Q: What does PBEsol give for the MgZn2-type CaLi$_2$ (10$\bar{1}$0) surface (5.3 Å film)?
A: The mean nearest-neighbor separation is 3.128 Å, the distance between the top and bottom atomic planes of the slab is 3.585 Å and the separation of the closest pair of atoms is 2.959 Å.

Task: estimate the PBE+D3(BJ) result for a 2D sheet of monoclinic InSe in C2/m, no. 12 (4 layers).
Answer: mean nearest-neighbor separation 2.684 Å, vertical height h between the lowest and highest atoms 16.66 Å and average spacing between adjacent layers 4.469 Å

Task: estimate the PBE result for the (100) surface of Ga-Al compound GaAl$_3$ in P2$_1$/m, no. 11 (13.3 Å film).
Answer: mean nearest-neighbor separation 2.824 Å, distance between the top and bottom atomic planes of the slab 12.36 Å and separation of the closest pair of atoms 2.814 Å

Q: What does PBE give for the (100) surface of platinum palladium silicide PtPdSi$_2$ in Pmn2$_1$, no. 31 (7.1 Å film)?
A: The mean nearest-neighbor separation is 2.394 Å, the distance between the top and bottom atomic planes of the slab is 5.230 Å and the separation of the closest pair of atoms is 2.360 Å.